Simulation summary

r2SCAN+rVV10//rev-vdW-DF2 gives the dissociation of adsorbed C2H6 into adsorbed C2H5 and H on Mo(110) (remark: not checked against measurements) a ΔE_rxn (species adsorbed separately) of -0.92 eV.
optB88-vdW//rev-vdW-DF2 gives the TiSi2(131) surface step SiH2Br(ad) → SiH2(ad) + Br(ad) (Strukturbericht C54, Si/Ti-terminated, cell edges a < b < c) (remark: not checked against measurements) a ΔE_rxn (species adsorbed separately) of -0.86 eV.